DFT results

With SevenNet-l3i5 (machine-learned potential), we obtain for Sc2MgO4 (R3m, no. 160) a bulk modulus of 142 GPa.
Calculations on Ti2MoPt (Fm-3m, no. 225) with rev-vdW-DF2 (remark: doubtful) yield a density of states within about 0.2 eV of the Fermi level of 0.362 states/eV per atom.
Calculations on a freestanding sheet of GST124 with DFT-PBEsol (remark: doubtful) yield an electron affinity of 4.20 eV.
With PBE+D3(BJ), we obtain for Ta2Re2S5Te3 (Cm, no. 8) a density of states within about 0.4 eV of the Fermi level of 0.220 states/eV per atom.
With PW91, we obtain for zinc metastannate (R32, no. 155) (initial space group R32) a mean electron mass of 0.19 electron masses.
With LAK, we obtain for B2TaNbO8 (I-4m2, no. 119) (uniaxial [110] strain of +2%) a theoretical smallest direct gap of 3.598 eV.
With DFT (LDA), we obtain for Ga4AlIn3As8 (R3m) (remark: doubtful: the k-mesh, or the interpolation on it, may be too coarse) a Poisson's ratio (Hill average) of 0.284, a Vickers hardness (empirical estimate) of 4.786 GPa, a longitudinal speed of sound in a polycrystal of 4.413 km/s, a transverse speed of sound in a polycrystal of 2.422 km/s and an elastic Debye temperature of 278.7 K.
With vdW-DF-cx, we obtain for NbWSe4 (P-6m2) an energy of formation of -0.70 eV per atom.
With DFT-PBEsol, we obtain for Ge5SiN8 (I-4, no. 82) ((001) plane strained biaxially by +2.4%) a mean electron mass of 0.25 electron masses.
With DFT (LDA), we obtain for InAlPAs (P3m1) an energy of formation of -0.37 eV per atom.
With PET-OMAD-S (machine-learned potential), we obtain for GeSi3O8 (C2/m, no. 12) ((100) plane strained biaxially by +2%) a volume of 8.4 Å³ per atom.
Calculations on Si2CO6 (C2) with DFT-PBE yield a hole mass (harmonic mean over directions) of 2.659 m_e.
With DFT-PBEsol, we obtain for BaPbNb2O6 (P4/mmm, no. 123) (P4/mmm ordered phase, 33% dissimilar pairs) a volume of 13.3 Å³ per atom.
With r2SCAN+rVV10, we obtain for Ti2Ga2SnGe (P4mm) (-3.6% biaxial strain in the (001) plane) a density of states within about 0.2 eV of the Fermi level of 0.471 states/eV per atom.
With DFT (LDA), we obtain for a freestanding sheet of InGaS2 (with the lattice vectors of InGaSe2) a theoretical band gap of 1.26 eV.
With DFT-r2SCAN, we obtain for a freestanding sheet of WReS3Se a density of states within about 0.2 eV of the Fermi level of 0.446 states/eV per atom.